Calculated properties

Calculations on the reaction BuCHCH2 → C6H11* + H* (by C-H scission; BuCHCH2 = 1-hexene) on clean tungsten (110) surface (1.13 nm² cell, gas at 10 Pa) with transition-state theory on rev-vdW-DF2//r²SCAN+rVV10 (remark: this method missed its lab check on sticking probabilities; assumes that the H is carried off) yield a log10 of the net rate per site in s⁻¹ at 150 °C, ignoring competing reactions of 4.4, a log10 of the net rate per site in s⁻¹ at 250 °C, ignoring competing reactions of 4.4, a log10 of the net rate per site in s⁻¹ at 350 °C, ignoring competing reactions of 4.4 and a log10 of the net rate per site in s⁻¹ at 450 °C, ignoring competing reactions of 4.3. With transition-state theory on rev-vdW-DF2//r²SCAN+rVV10, we obtain for the reaction O-H* + HfCp(NMe2)3 → O-Hf(C5H5)(NMe2)2* + HNMe2 (HfCp(NMe2)3 = (cyclopentadienyl)tris(dimethylamido)hafnium) at a full inhibitor layer of iodoethane (bound by EtI → C2H5* + I*; 1.7 per nm²) on OH-terminated amorphous HfO2 (6.7 OH nm⁻²) (1.19 nm² cell, gas at 10 Pa) (remark: not checked against measurements; a spectator ligand has slipped on or left its metal; from a constrained structure, not a true saddle; one patch of a glass that a learned potential made; with estimated vibrations) a log10 of the net rate per site in s⁻¹ at 150 °C, ignoring competing reactions of -6.4, a log10 of the net rate per site in s⁻¹ at 250 °C, ignoring competing reactions of -6.5 and a log10 of the net rate per site in s⁻¹ at 350 °C, ignoring competing reactions of -6.6. With transition-state theory on rev-vdW-DF2//r²SCAN+rVV10, we obtain for the reaction HfCp(NMe2)3 → C11H22HfN3* + H* (by C-H scission; HfCp(NMe2)3 = (cyclopentadienyl)tris(dimethylamido)hafnium) at a full inhibitor layer of 1,2,4-triazole (bound by triazole → C2H2N3* + ½ H2; 5.4 per nm²) on clean copper (111) surface (1.48 nm² cell, gas at 10 Pa) (remark: not checked against measurements; an unconfirmed saddle; assumes that the H is carried off; the inhibitors move aside, over an unknown barrier; with estimated vibrations) a log10 of the net rate per site in s⁻¹ at 150 °C, ignoring competing reactions of -4.2, a log10 of the net rate per site in s⁻¹ at 250 °C, ignoring competing reactions of -3.8 and a log10 of the net rate per site in s⁻¹ at 350 °C, ignoring competing reactions of -3.6. Calculations on the reaction NH2* + HexSH → C6H13S* + NH3 (HexSH = hexanethiol) on amorphous Si3N4 with surface densities of 4.3 NH2 and 4.3 NH per nm² (1.16 nm² cell, gas at 10 Pa) with transition-state theory on ωB97M-V//r²SCAN+rVV10 (remark: r2SCAN+rVV10 missed its lab check on sticking probabilities; a higher saddle may lie on the way; its edge-sharing tetrahedra may be unusually reactive; one patch of a glass that a learned potential made; the slab has a lower form) yield a log10 of the net rate per site in s⁻¹ at 150 °C, ignoring competing reactions of -5.2, a log10 of the net rate per site in s⁻¹ at 250 °C, ignoring competing reactions of -4.6, a log10 of the net rate per site in s⁻¹ at 350 °C, ignoring competing reactions of -4.2 and a log10 of the net rate per site in s⁻¹ at 450 °C, ignoring competing reactions of -3.9. Calculations on the reaction [C2H3O2]* + Hf(NMe2)4 → NMe2* + [C2H3O2]Hf(NMe2)3 (Hf(NMe2)4 = tetrakis(dimethylamido)hafnium) at a full inhibitor layer of acetic acid (bound by AcOH + OH* → C2H3O2* + H2O; 0.7 per nm²) on methylated amorphous SiO2 with 2.8 × 10¹⁴ Si-CH3/cm² and 1.4 × 10¹⁴ OH/cm² (SiOCH model) (1.45 nm² cell, gas at 10 Pa) with transition-state theory on rev-vdW-DF2//r²SCAN+rVV10 (remark: not checked against measurements; a higher saddle may lie on the way; an unconfirmed saddle; one patch of a glass that a learned potential made; the by-product is still bonded; the slab may have a lower form; with estimated vibrations) yield a log10 of the net rate per site in s⁻¹ at 150 °C, ignoring competing reactions of -12.3, a log10 of the net rate per site in s⁻¹ at 250 °C, ignoring competing reactions of -11.0 and a log10 of the net rate per site in s⁻¹ at 350 °C, ignoring competing reactions of -10.1. Calculations on the reaction O-[C3H9Si]* + MoO2Cl2 → O-MoOCl2(O[C3H9Si])* at a full inhibitor layer of hexamethyldisilazane (bound by SiMe3(NHSiMe3) + H* → SiC3H9* + SiC3H11N; 2.7 per nm²) on amorphous Al2O3 with 7.2 OH per nm² (1.11 nm² cell, gas at 10 Pa) with transition-state theory on rev-vdW-DF2//r²SCAN+rVV10 (remark: not checked against measurements; one patch of a glass that a learned potential made; the product can fall back, so it assumes a further step that takes 1 s; the slab has a lower form; with estimated vibrations) yield a log10 of the net rate per site in s⁻¹ at 250 °C, ignoring competing reactions of -11.3, a log10 of the net rate per site in s⁻¹ at 400 °C, ignoring competing reactions of -11.7 and a log10 of the net rate per site in s⁻¹ at 550 °C, ignoring competing reactions of -12.0. Calculations on the reaction Ru(chd)(CO)3 → RuC9H8O3* (in which its C bonds to the surface's N; Ru(chd)(CO)3 = tricarbonyl(1,3-cyclohexadiene)ruthenium) on bare TiN(100) slab (1.16 nm² cell, gas at 10 Pa) with transition-state theory on rev-vdW-DF2//r²SCAN+rVV10 (remark: this method missed its lab check on sticking probabilities; a structure isn't fully relaxed; the product can fall back, so it assumes a further step that takes 1 s; with estimated vibrations) yield a log10 of the net rate per site in s⁻¹ at 150 °C, ignoring competing reactions of -2.6, a log10 of the net rate per site in s⁻¹ at 250 °C, ignoring competing reactions of -5.1, a log10 of the net rate per site in s⁻¹ at 350 °C, ignoring competing reactions of -6.7 and a log10 of the net rate per site in s⁻¹ at 450 °C, ignoring competing reactions of -7.8. Calculations on the reaction Ru(EtCp)2 → C14H17Ru* + H* (by C-H scission; Ru(EtCp)2 = bis(ethylcyclopentadienyl)ruthenium) at a full inhibitor layer of (dimethylamino)trimethylsilane (bound by SiMe3(NMe2) → SiC5H14N* + ½ H2; 2.0 per nm²) on bare Mo(110) (1.54 nm² cell, gas at 10 Pa) with transition-state theory on optB88-vdW//r²SCAN+rVV10 (remark: not checked against measurements; assumes that the H is carried off; the inhibitors move aside, over an unknown barrier; with estimated vibrations) yield a log10 of the net rate per site in s⁻¹ at 150 °C, ignoring competing reactions of -5.8, a log10 of the net rate per site in s⁻¹ at 250 °C, ignoring competing reactions of -5.0 and a log10 of the net rate per site in s⁻¹ at 350 °C, ignoring competing reactions of -4.4. Calculations on the reaction Hf(NEtMe)4 → C12H31HfN4* + H* (by C-H scission; Hf(NEtMe)4 = tetrakis(ethylmethylamido)hafnium) at a full inhibitor layer of butanethiol (bound by BuSH → C4H9S* + ½ H2; 5.7 per nm²), less one molecule per cell, on clean ruthenium (0001) surface (1.57 nm² cell, gas at 10 Pa) with transition-state theory on r²SCAN+rVV10 (remark: not checked against measurements; assumes that the H is carried off; with estimated vibrations) yield a log10 of the net rate per site in s⁻¹ at 150 °C, ignoring competing reactions of -18.4, a log10 of the net rate per site in s⁻¹ at 250 °C, ignoring competing reactions of -16.3 and a log10 of the net rate per site in s⁻¹ at 350 °C, ignoring competing reactions of -14.7. With transition-state theory on r²SCAN+rVV10, we obtain for the reaction MoCl5 → MoCl5* (in which the surface's Si-Si bond parts) on Si(100)-(2×1), with one H on each dimer atom (1.18 nm² cell, gas at 10 Pa) (remark: this method missed its lab check on sticking probabilities; a spin crossing wasn't calculated; a structure isn't fully relaxed; other bonds change too; the product can fall back, so it assumes a further step that takes 1 s; with estimated vibrations) a log10 of the net rate per site in s⁻¹ at 150 °C, ignoring competing reactions of -9.3, a log10 of the net rate per site in s⁻¹ at 250 °C, ignoring competing reactions of -10.0, a log10 of the net rate per site in s⁻¹ at 350 °C, ignoring competing reactions of -10.6 and a log10 of the net rate per site in s⁻¹ at 450 °C, ignoring competing reactions of -10.9. Calculations on the reaction [C4H9O3P]H* + Hf(NMe2)4 → [C4H9O3P]Hf(NMe2)3* + HNMe2 (Hf(NMe2)4 = tetrakis(dimethylamido)hafnium) at a full inhibitor layer of butylphosphonic acid (bound by BuPO3H2 → PC4H10O3* + H*; 3.8 per nm²), less one molecule per cell, on bare C54-TiSi2(001) (1.57 nm² cell, gas at 10 Pa) with transition-state theory on optB88-vdW//r²SCAN+rVV10 (remark: not checked against measurements; a chelated product may be lower; from a constrained structure, not a true saddle; the slab has a lower form; the true top may be higher; with estimated vibrations) yield a log10 of the net rate per site in s⁻¹ at 150 °C, ignoring competing reactions of 1.7, a log10 of the net rate per site in s⁻¹ at 250 °C, ignoring competing reactions of 0.0 and a log10 of the net rate per site in s⁻¹ at 350 °C, ignoring competing reactions of -1.1. Calculations on the reaction C4H9S* + H2 → BuSH + H* at a full inhibitor layer of butanethiol (bound by BuSH + OH* → C4H9S* + H2O; 3.1 per nm²) on OH-terminated amorphous Ta2O5 (4.7 OH nm⁻²) (1.27 nm² cell, gas at 10 Pa) with transition-state theory on rev-vdW-DF2//r²SCAN+rVV10 (remark: r2SCAN+rVV10 missed its lab check on layers' densities and losses; one patch of a glass that a learned potential made; the slab has a lower form) yield a log10 of the net rate per site in s⁻¹ at 150 °C, ignoring competing reactions of -11.8, a log10 of the net rate per site in s⁻¹ at 250 °C, ignoring competing reactions of -9.1, a log10 of the net rate per site in s⁻¹ at 350 °C, ignoring competing reactions of -7.2 and a log10 of the net rate per site in s⁻¹ at 450 °C, ignoring competing reactions of -5.9. With transition-state theory on r²SCAN+rVV10, we obtain for the reaction [C6H6N]* + Ru(tmm)(CO)3 → [C6H6N]Ru(tmm)(CO)2* + CO (Ru(tmm)(CO)3 = tricarbonyl(trimethylenemethane)ruthenium) at a full inhibitor layer of aniline (bound by aniline + OH* → C6H6N* + H2O; 2.3 per nm²), less one molecule per cell, on monoclinic ZrO2(-111), hydroxylated (4.5 bridging OH per nm²) (1.33 nm² cell, gas at 10 Pa) (remark: not checked against measurements; an unconfirmed saddle; the separated products may be too high; with estimated vibrations) a log10 of the net rate per site in s⁻¹ at 150 °C, ignoring competing reactions of -13.2, a log10 of the net rate per site in s⁻¹ at 250 °C, ignoring competing reactions of -10.6 and a log10 of the net rate per site in s⁻¹ at 350 °C, ignoring competing reactions of -8.9. Calculations on the reaction AcOH → OAc* + H* (by O-H scission; AcOH = acetic acid) on OH-terminated a-WO3 (4.1 OH/nm²) as a model for tungsten native oxide (1.46 nm² cell, gas at 10 Pa) with transition-state theory on rev-vdW-DF2//r²SCAN+rVV10 (remark: this method missed its lab check on sticking probabilities; a higher saddle may lie on the way; an unconfirmed saddle; one patch of a glass that a learned potential made; the product can fall back, so it assumes a further step that takes 1 s; with estimated vibrations) yield a log10 of the net rate per site in s⁻¹ at 150 °C, ignoring competing reactions of -4.9, a log10 of the net rate per site in s⁻¹ at 250 °C, ignoring competing reactions of -6.4, a log10 of the net rate per site in s⁻¹ at 350 °C, ignoring competing reactions of -7.4 and a log10 of the net rate per site in s⁻¹ at 450 °C, ignoring competing reactions of -8.1.